- LaCuAs2(151) surface (space group Fmm2): learned potential, on a structure that it relaxed and DFT didn't hydrogen adsorption energy predicted by a machine-learning interatomic potential on a structure optimised by the potential rather than by DFT -0.19 eV, CH3 adsorption energy from a machine learning potential (structure relaxed with that potential, not DFT) 0.38 eV, MLIP adsorption energy of H relative to that of CH3 (MLIP-relaxed structure, no DFT relaxation) -0.57 eV
- LaCuBiSb (space group P4/nmm), (001) surface: learned potential, on a structure that it relaxed and DFT didn't hydrogen adsorption energy predicted by a machine-learning interatomic potential on a structure optimised by the potential rather than by DFT -0.17 eV, CH3 adsorption energy from a machine learning potential (structure relaxed with that potential, not DFT) 0.49 eV, MLIP adsorption energy of H relative to that of CH3 (MLIP-relaxed structure, no DFT relaxation) -0.67 eV
- TiW2Cu(001) surface (space group P4/nmm): learned potential, on a structure that it relaxed and DFT didn't hydrogen adsorption energy predicted by a machine-learning interatomic potential on a structure optimised by the potential rather than by DFT -0.57 eV, CH3 adsorption energy from a machine learning potential (structure relaxed with that potential, not DFT) 0.13 eV, MLIP adsorption energy of H relative to that of CH3 (MLIP-relaxed structure, no DFT relaxation) -0.69 eV
- NiCu2Zn3 (space group P4/mmm), (103) surface: learned potential, on a structure that it relaxed and DFT didn't hydrogen adsorption energy predicted by a machine-learning interatomic potential on a structure optimised by the potential rather than by DFT -0.46 eV, CH3 adsorption energy from a machine learning potential (structure relaxed with that potential, not DFT) 0.77 eV, MLIP adsorption energy of H relative to that of CH3 (MLIP-relaxed structure, no DFT relaxation) -1.23 eV
- LaCu2P2(103) surface (space group I4/mmm): learned potential, on a structure that it relaxed and DFT didn't hydrogen adsorption energy predicted by a machine-learning interatomic potential on a structure optimised by the potential rather than by DFT -0.50 eV, CH3 adsorption energy from a machine learning potential (structure relaxed with that potential, not DFT) 0.17 eV, MLIP adsorption energy of H relative to that of CH3 (MLIP-relaxed structure, no DFT relaxation) -0.67 eV
- HfNbC2(110) surface (space group P4/mmm): learned potential, on a structure that it relaxed and DFT didn't hydrogen adsorption energy predicted by a machine-learning interatomic potential on a structure optimised by the potential rather than by DFT 0.05 eV
- Y3PdAg2In3(11-21) surface (space group P-62m): learned potential, on a structure that it relaxed and DFT didn't hydrogen adsorption energy predicted by a machine-learning interatomic potential on a structure optimised by the potential rather than by DFT -0.66 eV, nitrogen adsorption energy predicted by a machine-learning interatomic potential on a structure optimised by the potential rather than by DFT -1.11 eV, E_ads(H) − E_ads(N) from an MLIP (MLIP-relaxed structure, no DFT relaxation) 0.45 eV
- ErNi2Si2(112) surface (space group P4/nmm): learned potential, on a structure that it relaxed and DFT didn't hydrogen adsorption energy predicted by a machine-learning interatomic potential on a structure optimised by the potential rather than by DFT -0.61 eV, nitrogen adsorption energy predicted by a machine-learning interatomic potential on a structure optimised by the potential rather than by DFT -0.53 eV, E_ads(H) − E_ads(N) from an MLIP (MLIP-relaxed structure, no DFT relaxation) -0.07 eV
- MgNiSi (space group Pnma), (101) surface: learned potential, on a structure that it relaxed and DFT didn't hydrogen adsorption energy predicted by a machine-learning interatomic potential on a structure optimised by the potential rather than by DFT -0.44 eV, CH3 adsorption energy from a machine learning potential (structure relaxed with that potential, not DFT) 0.07 eV, MLIP adsorption energy of H relative to that of CH3 (MLIP-relaxed structure, no DFT relaxation) -0.51 eV